Crystal, Space group, Theory, Result
AgCoF5, "C2/c, no. 15", PBE+U, energy of the lowest non-altermagnetic order relative to the lowest altermagnetic order 36.4 meV per magnetic atom; avg. altermagnetic splitting ΔE_avg 0.014 eV; maximum altermagnetic spin splitting 0.07 eV
MgCoTe2, "I-42d, no. 122", r2SCAN+rVV10, energy of the lowest non-altermagnetic order relative to the lowest altermagnetic order 16.5 meV per magnetic atom
ZnMn4O5, I-4, PBE+U, energy of the lowest non-altermagnetic order relative to the lowest altermagnetic order 1.0 meV per magnetic atom; avg. altermagnetic splitting ΔE_avg 0.019 eV; maximum altermagnetic spin splitting 0.15 eV
potassium trichloronickelate(II), "Imma, no. 74", r2SCAN+U, energy of the lowest non-altermagnetic order relative to the lowest altermagnetic order 29.4 meV per magnetic atom
MnFeSiN3, Cc, r²SCAN, energy of the lowest non-altermagnetic order relative to the lowest altermagnetic order 3.1 meV per magnetic atom; avg. altermagnetic splitting ΔE_avg 0.053 eV; maximum altermagnetic spin splitting 0.24 eV
KFe3O5, "R32, no. 155", r2SCAN+U, energy of the lowest non-altermagnetic order relative to the lowest altermagnetic order 30.6 meV per magnetic atom; maximum altermagnetic spin splitting 0.06 eV
Ti4Fe2Ge3, Amm2, GGA-PBE, energy of the lowest non-altermagnetic order relative to the lowest altermagnetic order -6.9 meV per magnetic atom; avg. altermagnetic splitting ΔE_avg 0.050 eV; maximum altermagnetic spin splitting 0.36 eV; transport spin polarization for the optimal current direction 17 %
β-sodium ferrite, -, r2SCAN+U, energy of the lowest non-altermagnetic order relative to the lowest altermagnetic order 63.5 meV per magnetic atom; avg. altermagnetic splitting ΔE_avg 0.022 eV; maximum altermagnetic spin splitting 0.21 eV
Mn2SnS4, Cmmm, r²SCAN, energy of the lowest non-altermagnetic order relative to the lowest altermagnetic order 0.6 meV per magnetic atom; avg. altermagnetic splitting ΔE_avg 0.079 eV; maximum altermagnetic spin splitting 0.33 eV
Sr2Mn2NiSb4, P4mm, r²SCAN, energy of the lowest non-altermagnetic order relative to the lowest altermagnetic order 2.8 meV per magnetic atom; avg. altermagnetic splitting ΔE_avg 0.029 eV; maximum altermagnetic spin splitting 0.26 eV; transport spin polarization for the optimal current direction 22 %
cobalt metatitanate, "R3c, no. 161", r²SCAN, energy of the lowest non-altermagnetic order relative to the lowest altermagnetic order 9.2 meV per magnetic atom
Mn2OSe, "I-42d, no. 122", r²SCAN, energy of the lowest non-altermagnetic order relative to the lowest altermagnetic order 5.5 meV per magnetic atom
BaMnFe3O7, P21, r2SCAN+U, energy of the lowest non-altermagnetic order relative to the lowest altermagnetic order 29.7 meV per magnetic atom; avg. altermagnetic splitting ΔE_avg 0.001 eV; maximum altermagnetic spin splitting 0.02 eV
Ni2PtO4, "Cmmm, no. 65", PBE+U, energy of the lowest non-altermagnetic order relative to the lowest altermagnetic order 0.5 meV per magnetic atom; avg. altermagnetic splitting ΔE_avg 0.056 eV; maximum altermagnetic spin splitting 0.62 eV